We ran r2SCAN on Co5B16 (Pmma) and found that its states at the Fermi level per eV per atom of its element (Co 3d) is 0.52 and its states at the Fermi level per eV per atom of its element (B 2p) is 0.090.
When W6Mn7 (R-3m) is calculated with r2SCAN, the states at the Fermi level per eV per atom of its element (W 5d) is 0.63 and the states at the Fermi level per eV per atom of its element (Mn 3d) is 0.66.
We ran r2SCAN+rVV10 on Rb2HoTmS4 (P2/m) and found that its electron mass (at 2° from the normal to the ab plane) is 0.66 m_e and its electron mass (across that direction) is 0.48 m_e.
We ran r2SCAN+rVV10 on C10H18N2NiO8 (P21/c) and found that its mean Bader charge (N) is -1.31 e, its mean Bader charge (H) is 0.20 e, its mean Bader charge (Ni) is 1.39 e, its mean Bader charge (C) is 0.77 e and its mean Bader charge (O) is -1.25 e.